compound	method	interface energy [J/m²]
Ti3SiC2 on Si(111)	r2SCAN	0.903